Calculated properties

[DFT (r2SCAN)] Mn2Be3B2 (C2/m, no. 12): K0 = 168 GPa
[DFT (r2SCAN)] MnCo5Ga6 (Immm, no. 71): ΔEf = -0.17 eV per atom
[r2SCAN+DMFT at 600 K] LiNiPO4 (Cmcm): magnetic-ion share of the DMFT DOS at the gap edge where that share is smaller (0 if gapless or if a wide band sets the gap) = 77 %
[DFT (r2SCAN)] cubic Laves phase GdFe2: modulus of rigidity = 28 GPa, modulus of elasticity in tension = 77 GPa